Calculated properties

Within PBE, cubic Pb3K (Pm-3m) (remark: doubtful: the cell and its end members may not have kept one structure) is found to have a mixing energy relative to K and Pb in the Fm-3m structure of -88.96 meV atom⁻¹.